Computed values

diamond cubic silicon, Ti in an interstitial position, charge +1, spin 3/2, about Td symmetry by DD-PBE0 on HSE06 geometries -> summed spin population Σρ(Si) 1.59 electrons, summed spin population Σρ(Ti) 1.40 electrons